{"compound": "orthorhombic CaMg2Bi2", "space_group": "Fmmm", "method": "HSE06", "unit-cell edge length a [Å]": 4.475, "unit-cell parameter c [Å]": 14.80, "density [g cm⁻³]": 5.678, "mean nearest-neighbour (NN) spacing [Å]": 3.083, "Ca–neighbour distance averaged over the 8 closest atoms [Å]": 3.632, "observed": "CaMg2Bi2 (Al2CaSi2 type, P-3m1): density = 5.8 g/cm³ (direct density measurement)"}
{"compound": "Ti3Ir2NiIn2Al", "space_group": "Amm2", "system": "(010) surface, 12.6 Å film", "method": "r²SCAN+rVV10", "DOS within ~0.2 eV of E_F [states/eV per atom]": 0.678}
{"compound": "(110) tetragonal Nb5Mn4Ru surface", "space_group": "P4/mmm", "system": "film 6.5 angstroms in thickness", "method": "r2SCAN", "net spin moment [μ_B/atom]": 0.6}
{"compound": "tetragonal TaNbAl2", "space_group": "P4/mmm", "system": "substitutional molybdenum on the tantalum site (Mo_Ta), 1 out of 8", "method": "r2SCAN", "substitution energy [eV]": 0.4}
{"compound": "CsBr2", "space_group": "I4/mmm", "system": "(110) surface, 3.4 Å film", "method": "HSE06", "EA [eV]": 2.7}
{"compound": "Pd6NiSn", "space_group": "P4/mmm", "method": "PBEsol", "remark": "doubtful: the average over energy may be far from the value at the Fermi level itself, and can even change the other way", "DOS within ~0.4 eV of E_F [states/eV per atom]": 1.340}
{"compound": "RuRh4Pt4", "space_group": "I4/mmm", "system": "(100) surface, 16.3 Å film", "method": "r2SCAN", "γ_surf [J/m²]": 2.4}
{"compound": "Na2Lu2SO3", "space_group": "C2", "method": "HSE06", "remark": "doubtful: the cell's symmetry or starting geometry may have kept it from a lower structure", "density [g cm⁻³]": 6.334, "mean nearest-neighbour (NN) spacing [Å]": 2.265, "O–neighbour distance averaged over the 5 closest atoms [Å]": 2.385, "S–neighbour distance averaged over the 5 closest atoms [Å]": 2.533}
{"compound": "triclinic Zr2TaMoC4", "space_group": "P1", "system": "substitutional titanium on the tantalum site (Ti_Ta), 1 out of 4", "method": "r²SCAN+SOC", "remark": "doubtful: it includes the strain energy of another functional's geometry", "substitution energy [eV]": -0.5}
{"compound": "tetragonal Mn4CuAl5", "space_group": "P4/mmm", "system": "neutral manganese vacancy (V_Mn) (site 2 of 2), 40-atom host supercell", "method": "r²SCAN+rVV10", "DOS within ~0.4 eV of E_F [states/eV per atom]": 0.434, "degree of spin polarisation around E_F [%]": -21.37, "total magnetic moment per cell [μB]": 41, "maximum atom-resolved spin moment [μB]": 3.193}
{"compound": "monoclinic CdIn2S2Se2", "space_group": "C2", "method": "r²SCANh", "calculated maximum bandgap in the neighbourhood of the Fermi energy [eV]": 2.192, "calculated gap between the highest occupied and lowest unoccupied levels [eV]": 2.192, "observed": "CdIn2S2Se2 (phase not stated): band gap = 1.95 eV (298 K)"}
{"compound": "Na2TlPO4", "space_group": "I-42m", "system": "(100) surface, 14.1 Å film", "method": "LDA", "remark": "doubtful: it includes the strain energy of another functional's geometry", "γ_surf [J/m²]": 0.6}
{"compound": "tetragonal Ti3SnC", "space_group": "P4/mbm", "method": "PET-MAD-S 1.6 (machine-learned potential)", "remark": "doubtful", "K_0 [GPa]": 141}
{"compound": "Ta2Mn3Ni", "space_group": "P63/mmc", "method": "HSE06", "calculated energy band gap [eV]": 0.0}
{"compound": "(100) tetragonal TbRh2Ge2 surface", "space_group": "I4/mmm", "system": "film 8.2 angstroms in thickness", "method": "HSE06", "E_vac − E_F [eV]": 4.1}
{"compound": "(100) orthorhombic Zr2Co2Sn surface", "space_group": "Cmmm", "system": "film 5.8 angstroms in thickness", "method": "PBEsol", "γ_surf [J/m²]": 2.0}